Simulation summary

fcc Os by r2SCAN -> formation energy 0.16 eV per atom
ordered In1.5Ga0.5O3 (space group Ia-3, No. 206), (1 1 1)-oriented surface by r2SCAN -> adsorption energy of the undissociated H2 molecule with the r²SCAN meta-GGA -0.09 eV
Nb3Rh (space group Pm-3n), interstitial He by r2SCAN -> difference in total cell magnetic moment (with minus without one interstitial He atom) 0.00 μ_B
rock-salt LiBr (space group Fm-3m) by r2SCAN -> formation energy -1.74 eV per atom; vs experimental value: formation enthalpy -83.9 kcal/mol (NaCl type, 298 K)